DFT results

We ran v2-sregTM on AuCuAl2Te4 (#121) and found that its hole effective mass (harmonic mean over directions) is 0.228 m_e.